Calculated properties

Within harmonic transition-state theory on RPBE//rev-vdW-DF2, Cl transfer to the surface (TiCl4* → TiCl3* + Cl*) on the Al-terminated Al3Ti(110) slab with a preadsorbed H layer of 17.1 atoms nm⁻² (supercell area of 1.4 nm²) (remark: an adsorbed state may be short-lived; the search may have missed a lower arrangement of the layer; may be too fast, as any rise to the separated fragments isn't counted) is found to have a log10 of the forward rate constant in s⁻¹ at 200 °C of 9.4, a log10 of the forward rate constant in s⁻¹ at 300 °C of 9.9 and a log10 of the forward rate constant in s⁻¹ at 400 °C of 10.2.
the reaction N2H4* → NH2NH* + H* on Rh(111) precovered with 1.9 (MeCp) per nm² (1.57 nm² cell) was studied in harmonic transition-state theory on RPBE//rev-vdW-DF2, where its log10 of the forward rate constant in s⁻¹ at 200 °C equals 3.1, its log10 of the forward rate constant in s⁻¹ at 300 °C equals 4.7, its log10 of the forward rate constant in s⁻¹ at 400 °C equals 5.7 and its log10 of the backward rate constant in site⁻¹ s⁻¹ at 300 °C and unit coverages equals 4.6.
dissociation of adsorbed cyclo[C(CH2O)CHCHCHCH] into cyclo[C(CHO)CHCHCHCH]* and H* on Pt(111) was studied in harmonic transition-state theory on r2SCAN+rVV10//rev-vdW-DF2 (remark: the same calculation in rev-vdW-DF2 missed its lab check on barriers), where its log10 of the forward rate constant in s⁻¹ at 200 °C equals 10.9, its log10 of the forward rate constant in s⁻¹ at 300 °C equals 11.3, its log10 of the forward rate constant in s⁻¹ at 400 °C equals 11.6 and its log10 of the backward rate constant in site⁻¹ s⁻¹ at 300 °C and unit coverages equals 4.4.
the dissociation of adsorbed Mo((CH3)3CN)2Cl2 into Mo((CH3)3CN)Cl2* plus (CH3)3CN* on molybdenum ((110) facet) preloaded with 6.8 Cl per square nanometre (supercell area of 1.75 nm²) was studied in harmonic transition-state theory on optB88-vdW//rev-vdW-DF2 (remark: the same calculation in rev-vdW-DF2 missed its lab check on clean surfaces' barriers; a ligand has nearly left the adsorbed molecule; may be too fast, as any rise to the separated fragments isn't counted), where its log10 of the forward rate constant in s⁻¹ at 200 °C equals 4.6, its log10 of the forward rate constant in s⁻¹ at 300 °C equals 6.0 and its log10 of the forward rate constant in s⁻¹ at 400 °C equals 6.9.
Within harmonic transition-state theory on r2SCAN+rVV10//rev-vdW-DF2, SiFN(CH3)2(ads) → N(CH3)2(ads) + SiF(ads) on HfSi(210) (Si termination, cell axes b < c < a) (remark: the same calculation in rev-vdW-DF2 missed its lab check on barriers; the saddle has no imaginary mode on a rigid slab) is found to have a log10 of the forward rate constant in s⁻¹ at 200 °C of 1.8, a log10 of the forward rate constant in s⁻¹ at 300 °C of 4.0, a log10 of the forward rate constant in s⁻¹ at 400 °C of 5.6 and a log10 of the backward rate constant in site⁻¹ s⁻¹ at 300 °C and unit coverages of 11.2.
the reaction CH3C(CH2)CH2* → tmm* + H* on Al-terminated NiAl(100) (tmm: trimethylenemethane) was studied in harmonic transition-state theory on optB88-vdW//rev-vdW-DF2 (remark: the same calculation in rev-vdW-DF2 missed its lab check on barriers), where its log10 of the forward rate constant in s⁻¹ at 200 °C equals 5.7, its log10 of the forward rate constant in s⁻¹ at 300 °C equals 7.0, its log10 of the forward rate constant in s⁻¹ at 400 °C equals 7.9 and its log10 of the backward rate constant in site⁻¹ s⁻¹ at 300 °C and unit coverages equals 0.5.
Within harmonic transition-state theory on optB88-vdW//rev-vdW-DF2, the SiH4* + I* -> SiH3* + HI* step on the Si-terminated Mo5Si3(110) slab (remark: the same calculation in rev-vdW-DF2 missed its lab check on barriers; the barrier may be too low, as DFT didn't follow the whole path; a much lower path may exist) is found to have a log10 of the forward reaction rate per site in s⁻¹ at unit coverages and 200 °C of -9.8, a log10 of the forward reaction rate per site in s⁻¹ at unit coverages and 300 °C of -5.6, a log10 of the forward reaction rate per site in s⁻¹ at unit coverages and 400 °C of -2.7 and a log10 of the backward rate constant in site⁻¹ s⁻¹ at 300 °C and unit coverages of 5.1.
Within harmonic transition-state theory on r2SCAN+rVV10//rev-vdW-DF2, the reaction Ru(CH2CHCHCH2)(PhEt)* → Ru(CH2CHCHCH)(PhEt)* + H* on Ru(0001) precovered with 7.5 NH per nm² (1.59 nm² cell, PhEt: ethylbenzene) (remark: the same calculation in rev-vdW-DF2 missed its lab check on clean surfaces' barriers; an adsorbate's ring lies on the surface, and has nearly left its metal; the layer has a lower arrangement that the search missed; the barrier may be far too high, as the path may not begin at the reactant's lowest pose; may be too fast, as any rise to the separated fragments isn't counted) is found to have a log10 of the forward rate constant in s⁻¹ at 200 °C of 2.4, a log10 of the forward rate constant in s⁻¹ at 300 °C of 4.4 and a log10 of the forward rate constant in s⁻¹ at 400 °C of 5.8.
Within harmonic transition-state theory on r2SCAN+rVV10//rev-vdW-DF2, the reaction AlH(hfac)* → Al(hfac)* + H* on Ir(111) (hfac: hexafluoroacetylacetonate) (remark: the same calculation in rev-vdW-DF2 missed its lab check on barriers; a bond is so stretched that an adsorbate may be little more than its pieces; no saddle was found on the path) is found to have a log10 of the forward rate constant in s⁻¹ at 200 °C of 11.7, a log10 of the forward rate constant in s⁻¹ at 300 °C of 12.0 and a log10 of the forward rate constant in s⁻¹ at 400 °C of 12.3.
the reaction Al(CH3CH(CH2)CH3)3* → Al(CH3CH(CH2)CH3)2* + CH3CH(CH2)CH3* on Al-terminated θ-CuAl2(001) precovered with 1.6 Me-amd per nm² (1.83 nm² cell, Me-amd: N,N'-dimethylacetamidinate) was studied in harmonic transition-state theory on rev-vdW-DF2 (remark: this method missed its lab check on clean surfaces' barriers; may be too fast, as any rise to the separated fragments isn't counted), where its log10 of the forward rate constant in s⁻¹ at 200 °C equals 9.5, its log10 of the forward rate constant in s⁻¹ at 300 °C equals 10.0, its log10 of the forward rate constant in s⁻¹ at 400 °C equals 10.3 and its decadic logarithm of the reactive sticking coefficient at 300 °C in the absence of blocking by the layer equals 0.0.
Within harmonic transition-state theory on optB88-vdW//rev-vdW-DF2, the reaction AlH(CH3)2* → AlH(CH3)* + CH3* on Al-terminated Al3Ta(110) precovered with 8.6 CH3 per nm² (1.4 nm² cell) (remark: the same calculation in rev-vdW-DF2 missed its lab check on clean surfaces' barriers; an adsorbed state may be short-lived; the layer has a lower arrangement that the search missed; the surface itself rearranges; the layer rearranges into a higher form than its reference, and a lower one may exist; only an estimate, as no saddle converged; may be too fast, as any rise to the separated fragments isn't counted; a reactant or product has no intact minimum) is found to have a log10 of the forward rate constant in s⁻¹ at 200 °C of 1.9, a log10 of the forward rate constant in s⁻¹ at 300 °C of 3.2 and a log10 of the forward rate constant in s⁻¹ at 400 °C of 4.1.
the reaction N2H4* + Br* → NH2NH* + HBr* on Hf/N-terminated HfN(100) was studied in harmonic transition-state theory on r2SCAN+rVV10//rev-vdW-DF2 (remark: the same calculation in rev-vdW-DF2 missed its lab check on barriers; freeing the products takes more than this barrier; the path's real top is probably higher; probably too high; only an estimate, as no saddle converged; a reactant or product has no intact minimum), where its log10 of the forward reaction rate per site in s⁻¹ at unit coverages and 200 °C equals -2.8, its log10 of the forward reaction rate per site in s⁻¹ at unit coverages and 300 °C equals 0.2 and its log10 of the forward reaction rate per site in s⁻¹ at unit coverages and 400 °C equals 2.4.
Within harmonic transition-state theory on RPBE//rev-vdW-DF2, the H-loss step C2H2* → CHC* + H* on the ScSi(010) slab (Sc/Si-terminated, bulk cell edges c < a < b) is found to have a log10 of the forward rate constant in s⁻¹ at 200 °C of 5.4, a log10 of the forward rate constant in s⁻¹ at 300 °C of 6.9, a log10 of the forward rate constant in s⁻¹ at 400 °C of 8.0, a log10 of the backward rate constant in site⁻¹ s⁻¹ at 300 °C and unit coverages of 5.5 and a log10 of the reactive sticking coefficient at 300 °C of 0.0.
the reaction NiCp(NO)* → Ni(NO)* + (Cp)* on Ni/Si-terminated NiSi(010) (axes b < a < c) was studied in harmonic transition-state theory on RPBE//rev-vdW-DF2 (remark: no saddle, and the path may rise further), where its log10 of the forward rate constant in s⁻¹ at 200 °C equals 3.3, its log10 of the forward rate constant in s⁻¹ at 300 °C equals 5.0, its log10 of the forward rate constant in s⁻¹ at 400 °C equals 6.2, its log10 of the backward rate constant in site⁻¹ s⁻¹ at 300 °C and unit coverages equals 4.9 and its log10 of the reactive sticking coefficient at 300 °C equals -1.2.
Within harmonic transition-state theory on RPBE//rev-vdW-DF2, the reaction Si2H6* → 2 SiH3* on Si-terminated IrSi(011) (axes b < a < c) precovered with 7.6 Si per nm² (supercell area of 1.57 nm²) (remark: the reactant is unbound in this method, so this means little) is found to have a log10 of the forward rate constant in s⁻¹ at 200 °C of 4.0, a log10 of the forward rate constant in s⁻¹ at 300 °C of 5.3 and a log10 of the forward rate constant in s⁻¹ at 400 °C of 6.3.
Within harmonic transition-state theory on rev-vdW-DF2, the reaction Al(C2H5)2(EtCp)* → Al(C2H5)(EtCp)* + C2H5* on Al-terminated RuAl(100) (remark: this method missed its lab check on barriers; an adsorbate's ring lies on the surface, and has nearly left its metal) is found to have a log10 of the forward rate constant in s⁻¹ at 200 °C of 5.3, a log10 of the forward rate constant in s⁻¹ at 300 °C of 6.8 and a log10 of the forward rate constant in s⁻¹ at 400 °C of 7.8.